EAM (force field) run on MoNi3 (Pm-3n) finished: isotropic shear modulus μ (Hill approximation) = 26.74 GPa, modulus of elasticity (Hill average) = 75.74 GPa, energy per atom referenced to the I4/mmm structure = 109.2 meV per atom, Voigt-Reuss-Hill Poisson ratio ν_VRH = 0.416
PET-OMAD-S (machine-learned potential) run on hexagonal TiTaInC (P-6m2) finished: isotropic shear modulus μ (Hill approximation) = 92.22 GPa, modulus of elasticity (Hill average) = 228.4 GPa, C11 = 265.7 GPa, C12 = 71.59 GPa, C13 = 94.18 GPa, C33 = 259.3 GPa
MACE-MPA-0 (machine-learned potential) run on stannite ZnAg2SnTe4 finished: isotropic shear modulus μ (Hill approximation) = 10.53 GPa, modulus of elasticity (Hill average) = 28.75 GPa, C11 = 41.60 GPa, C12 = 31.45 GPa, C13 = 31.61 GPa, C33 = 47.79 GPa
PBEsol run on rhombohedral BiScF6 (R-3) finished: isotropic shear modulus μ (Hill approximation) = 14.08 GPa, modulus of elasticity (Hill average) = 26.26 GPa, C11 = 26.31 GPa, C12 = -13.80 GPa, C13 = 5.81 GPa
PBEsol run on cubic CsRbKSb (F-43m) finished: isotropic shear modulus μ (Hill approximation) = 8.39 GPa, modulus of elasticity (Hill average) = 20.92 GPa, C11 = 20.33 GPa, C12 = 10.51 GPa, C44 = 12.01 GPa
MACE-MPA-0+D3(BJ) (machine-learned potential) run on CsKS (F-43m) finished: isotropic shear modulus μ (Hill approximation) = 5.59 GPa, modulus of elasticity (Hill average) = 15.25 GPa, C11 = 32.87 GPa, C12 = 11.42 GPa, C44 = 3.51 GPa, Voigt-Reuss-Hill Poisson ratio ν_VRH = 0.363
PET-OMAD-S (machine-learned potential) run on rhombohedral Ba2SrB2O6 (R-3m) finished: isotropic shear modulus μ (Hill approximation) = 34.38 GPa, modulus of elasticity (Hill average) = 90.26 GPa, C11 = 165.6 GPa, C12 = 86.13 GPa, C13 = 40.82 GPa, C33 = 99.48 GPa
PET-OMAD-S (machine-learned potential) run on hexagonal WV2B6 (P6/mmm) finished: isotropic shear modulus μ (Hill approximation) = 177.6 GPa, modulus of elasticity (Hill average) = 437.6 GPa, C11 = 557.5 GPa, C12 = 80.05 GPa, C13 = 208.1 GPa, C33 = 354.4 GPa
HISS run on rhombohedral Rb2K2BeAs2 (R-3m) finished: isotropic shear modulus μ (Hill approximation) = 5.88 GPa, modulus of elasticity (Hill average) = 15.75 GPa, C11 = 28.60 GPa, C12 = 10.05 GPa, C13 = 7.46 GPa, C33 = 41.04 GPa
MACE-MPA-0 (machine-learned potential) run on rhombohedral NaLi2P (R3m) finished: isotropic shear modulus μ (Hill approximation) = 19.80 GPa, modulus of elasticity (Hill average) = 49.11 GPa, C11 = 89.94 GPa, C12 = 24.10 GPa, C13 = 7.55 GPa, C33 = 45.96 GPa
PBEsol run on trigonal CsIrO2 (P-3m1) finished: isotropic shear modulus μ (Hill approximation) = 52.52 GPa, modulus of elasticity (Hill average) = 138.0 GPa, C11 = 290.6 GPa, C12 = 82.52 GPa, C13 = 35.21 GPa
PET-OMat-S (machine-learned potential) run on CrTi2SiC4 (P3m1) finished: isotropic shear modulus μ (Hill approximation) = 65.29 GPa, modulus of elasticity (Hill average) = 173.6 GPa, C11 = 291.2 GPa, C12 = 132.6 GPa, C13 = 124.1 GPa, C33 = 206.2 GPa